Computed values

Ti substituting for Cu at the (211) twin boundary in θ-CuAl2, 1.36 solute atoms per nm² | DFT (r2SCAN) (remark: may include another fault beside the boundary; a lower, rearranged form isn't counted) | shortest titanium-copper distance 2.43 angstrom | shortest titanium-aluminum distance 2.55 angstrom | normal expansion relative to the clean grain boundary 0.04 angstrom
monocation [Ni(C6H5O2)(H2O)4]⁺ in water solution, octahedral, triplet, ligand bound by 1 phenolic O and 1 phenolic OH, protonated at coordinated phenolic O; ligand, in any protonation state: catecholate | ωB97M-V/SMD//B3LYP-D4 with 12 explicit outer waters | net intrinsic atomic orbital charge of the outer-sphere water molecules 0.29 e